Calculated properties

- V3Ge on SiGe(110): r2SCAN meta-GGA interfacial energy γ 0.78 J m⁻²
- AlP (001) with a Tb overlayer: r2SCAN meta-GGA interfacial energy γ -1.91 J m⁻²